First-principles data

HSE06 predicts that Cu2TaTi (P2/m) (remark: without LO-TO splitting) has a highest-frequency Γ mode without LO–TO splitting of 215 cm-1.
r2SCAN+D4 predicts that BaCsN3O6 (R3) (remark: without LO-TO splitting) has a highest-frequency Γ mode without LO–TO splitting of 1370 cm-1.
MACE-MPA-0 (machine-learned potential) predicts that LiO4Rb2Tc (I-4) (remark: without LO-TO splitting) has a highest-frequency Γ mode without LO–TO splitting of 744 cm-1.
optB88-vdW predicts that Co2GaGe (Fm-3m) (remark: without LO-TO splitting) has a highest-frequency Γ mode without LO–TO splitting of 202 cm-1.